Calculated properties

r²SCAN gives MnIrCoGe (F-43m, cubic) (at p = 12 GPa) a wavenumber of the lowest-lying optical phonon at the Brillouin zone centre (negative if imaginary) of 202.1 cm^-1.